Computed values

With r2SCAN on HSE06 geometries, we obtain for Tc on In's site in bixbyite In2O3 (space group Ia-3) (charge +2, spin 1, on the In site with 6 O at a mean 2.19 Å, about C2 symmetry, nucleus: In with 6 O at 2.10 to 2.32 Å, 3.87 Å from the atom with the most spin, mean of 2 alike) (remark: the isotropic part lacks core polarization) an indium-115 isotropic HFC constant of 13.1 MHz and a ¹¹⁵In dipolar hyperfine coupling T (A∥ = A_iso + 2T) of 0.44 MHz.